Task: estimate the DFT-r2SCAN result for Sc10Ru2Sn5 (Cm, No. 8).
Answer: V/N 22 Å³ per atom

Q: What does DFT-r2SCAN give for MnGe(10-10) (P6_3/mmc, No. 194)?
A: The surface energy is 1.3 J m⁻².

Q: What does r2SCAN+U give for Al2VO4 (P-4m2, No. 115)?
A: The V/N is 10 Å³ per atom.

Task: estimate the DFT-r2SCAN result for Hf6Ag2Hg4N3 (C2/m, No. 12).
Answer: K0 133 GPa

Q: What does DFT-r2SCAN give for WMoB8(10-12) (P-6m2, No. 187)?
A: The surface energy is 3.3 J m⁻².

Q: What does DFT-r2SCAN give for CaBe2N2(001) (I4/mcm, No. 140)?
A: The surface energy is 1.1 J m⁻².

Task: estimate the r2SCAN+rVV10 result for Pt3Rh6Se16 (P2/m, No. 10).
Answer: formation enthalpy -0.4 eV atom⁻¹

Task: estimate the DFT-HSE06 result for BC2N (Cm).
Answer: calculated min. direct gap 1.97 eV

Q: What does DFT-r2SCAN give for Ni8Cu3In4Sn4 (Amm2, No. 38)?
A: The ρ is 8.85 g/cm³, the energy above the lowest-energy combination of other phases is 96 meV per atom, the cohesive energy of the solid is 3.87 eV atom⁻¹ and the electronic density of states at the Fermi level N(EF) is 0.49 per eV per atom.

Q: What does DFT-r2SCAN give for a (100) slab of La6O8(O2) (C2/m, No. 12)?
A: The surface energy is 0.8 J m⁻².

Task: estimate the DFT-r2SCAN result for VWNi2B2 (Pmn2_1, No. 31).
Answer: ρ 10.53 g/cm³, energy above the lowest-energy combination of other phases 14 meV per atom, cohesive energy of the solid 6.21 eV atom⁻¹ and electronic density of states at the Fermi level N(EF) 0.53 per eV per atom

Q: What does r2SCAN+rVV10 give for LiYF4 (I41/a)?
A: The magnetic moment per atom is 0.0 μB/atom.

Task: estimate the r2SCAN+U result for Ca2MnAlO5 (Ima2, No. 46).
Answer: magnetic moment per atom 0.4 μB/atom

Q: What does DFT-r2SCAN give for TaNbHg (P4/nmm, No. 129)?
A: The V/N is 19 Å³ per atom.

Q: What does DFT-r2SCAN give for CuZnSc2AlO6 (P2/m, No. 10)?
A: The modulus of elasticity in shear is 57 GPa and the Young's modulus E is 155 GPa.

Task: estimate the r2SCAN+rVV10 result for Tl6Cd2Br3Cl7 (Pm, No. 6).
Answer: formation enthalpy -1.2 eV atom⁻¹

Task: estimate the DFT-r2SCAN result for BaZnAl4Si2 (P4/mmm, No. 123).
Answer: surface energy of the most stable facet and termination 0.54 J m⁻² and WF of the most easily formed facet in its most stable termination 1.40 eV

Q: What does r2SCAN+rVV10 give for Y2Te5O13 (P-1, No. 2)?
A: The V/N is 15 Å³ per atom.

Task: estimate the DFT-r2SCAN result for Cd2Al2O5(010) (Cc, No. 9).
Answer: surface energy 1.3 J m⁻²

Q: What does B3LYP give for Bi5GaGeSi5O21 (P1, No. 1)?
A: The calculated min. direct gap is 4.31 eV and the ρ is 6.14 g/cm³.

Q: What does the study of doping limits (r2SCAN+rVV10, against HSE06's band edges) give for Sr2HfSe4 (Pbca, No. 61)?
A: The CBM energy minus n-type Fermi-level pinning energy is -0.55 eV.

Q: What does DFT-r2SCAN give for Ti5Os4 (R-3, No. 148)?
A: The modulus of elasticity in shear is 126 GPa and the Young's modulus E is 321 GPa.

Q: What does DFT-r2SCAN give for Mn3FeOs4 (P4/mmm, No. 123)?
A: The largest local moment is 3.19 μB, the magnetisation μ0M is 0.03 T and the absolute spin polarisation at the Fermi level is 3 %.

Q: What does DFT-r2SCAN give for K4Li2Ba3Mg3H18 (P-3m1, No. 164)?
A: The electronic part of the relative permittivity at the r²SCAN level is 3.49.